First-principles data

A (110) slab of B2 CdLu (film thickness 15.3 Å) was studied in vdW-DF-cx, where its WF equals 3.9 eV.